| compound | symmetry | case | functional | result |
|---|---|---|---|---|
| Sc₄GaGeC₂(11-20) | P-6m2, No. 187 | 4.9 Å slab | HISS | mean density of states in a window of roughly ±0.2 eV centred on EF 0.081 states/eV per atom |
| FeCo₂Pt₅Ni₂ | P4/mmm, No. 123 | Cu on the Co site, 10% Cu doping | DFT-r2SCAN | mean density of states in a window of roughly ±0.4 eV centred on EF 0.835 states/eV per atom; spin polarization ratio near the Fermi energy -59.19 %; net spin magnetisation per cell 52.99 Bohr magnetons; max. atomic spin moment ms 3.283 Bohr magnetons |